Calculated properties

hcp Ru asymmetric 86° GB (8 -9 1 5)/(4 -3 -1 -15) with interstitial C (site ranked 2 of 84 by stability with a machine-learned interatomic potential (1 = most stable), 0.97 solute atoms/nm²) was studied in RPBE (remark: not checked against measurements), where its solute energy relative to that at its most favourable site in bulk Ru (negative values indicate a segregation tendency) equals -1.31 eV.